| Compound | Space group | System | Theory | Remark | ²⁹Si isotropic hyperfine coupling constant [MHz] | Anisotropic ²⁹Si hyperfine constant b (A∥ = a + 2b) [MHz] |
|---|---|---|---|---|---|---|
| Si | - | Cu–Zn defect pair (Cu_{i}–Zn_{Si}), charge +1, spin 1, about C3v symmetry, nucleus: Si with 4 Si at 2.35 to 2.38 Å and 1 Cu at 2.55 Å, 2.35 Å from the atom with the most spin, mean of 3 alike | HSE06 | the ground state is unsure; probably depends on the cell's size; the isotropic part lacks core polarization | 5.44 | -1.00 |
| alpha-quartz SiO2 | P3221 | Mg on Si's site next to a vacancy of O, charge +1, spin 1/2, about C1 symmetry, nucleus: Si with 4 O at 1.59 to 1.67 Å, 1.67 Å from the atom with the most spin | r²SCAN on HSE06 geometries | HSE06, which gave the structure, may spread the hole too far; the isotropic part lacks core polarization | 30.2 | -0.60 |
| sinoite (Si2N2O) | - | vacancy–F defect pair (V_{Si}–F_{O}), charge -1, spin 1, about C1 symmetry, nucleus: Si with 1 O at 1.62 Å and 3 N at 1.69 to 1.74 Å, 3.41 Å from the atom with the most spin | HSE06 | the isotropic part lacks core polarization | 17.2 | -0.93 |
| 4H-SiC | - | O–O defect pair (O_{i}–O_{i}), 4H polytype, charge -1, spin 1/2, about C1 symmetry, nucleus: Si with 4 C at 1.86 to 1.90 Å, 1.86 Å from the atom with the most spin | PBEsol on HSE06 geometries | this charge is never the stable one; the isotropic part lacks core polarization | 9.54 | -1.73 |
| β-Si3N4 | P63/m | Mg on Si's site next to a vacancy of N, charge 0, spin 1/2, on the N site with 3 Si at a mean 1.73 Å, about Cs symmetry, nucleus: Si with 4 N at 1.72 to 1.76 Å, 4.75 Å from the atom with the most spin, mean of 2 alike | r²SCAN on HSE06 geometries | this charge is never the stable one; the isotropic part lacks core polarization | -7.09 | -0.45 |
| zinc blende Si0.5Ge0.5 | F-43m, cubic | C at an interstitial site (C_{i}), an ordered alloy, charge +1, spin 1/2, about C2v symmetry, nucleus: Si with 4 Ge at 2.39 to 2.40 Å, 9.17 Å from the atom with the most spin, mean of 4 alike | r²SCAN on HSE06 geometries | sensitive to the k-mesh; the isotropic part lacks core polarization | -4.81 | -0.39 |
| HfSiO4 | I41/amd, tetragonal | H–vacancy defect pair (H_{i}–V_{O}), charge 0, spin 1/2, about Cs symmetry, nucleus: Si with 4 O at 1.62 Å, 7.27 Å from the atom with the most spin | PBEsol on HSE06 geometries | this charge is never the stable one; the isotropic part lacks core polarization | -18.1 | -0.86 |